{"compound": "CoFe3Ni3Pt", "space_group": "Pmm2", "method": "DFT-r2SCAN", "net magnetization [μB per atom]": 1.7}
{"compound": "ZrCrAlC", "space_group": "P-6m2", "system": "(11-20) surface, 4.6 Å film", "method": "DFT-r2SCAN", "net magnetization [μB per atom]": 0.0}